## monoclinic ScCuSSe(100) surface [C2/m], 18.6 Å film
HISS results
calculated smallest direct gap: 2.153 eV